DFT results

| Formula | System | Theory | Remark | Core-electron binding energy shift ΔCEBE of O 1s from the O mean in the defect-free film [eV] |
|---|---|---|---|---|
| amorphous InGaZnO4 of low density (5.53 g/cm³) | O atom (neighbours Zn at 1.96 Å (which has 4 O), In at 2.08 Å (4 O), In at 2.13 Å (5 O), In at 2.46 Å (5 O); 2.51 Å from the defect) at an O vacancy (charge +2; the missing O was bonded to 1 In, 1 Ga and 1 Zn; nearest metals Ga at 2.0 Å, Zn at 2.1 Å, In at 2.3 Å, Ga at 2.6 Å and Ga at 3.3 Å) | r2SCAN ΔSCF | not checked against measurements; a learned potential made the glass; includes a lasting rearrangement of the glass; without the cell's charged background, about 0.2 eV higher per unit of positive charge | 0.56 |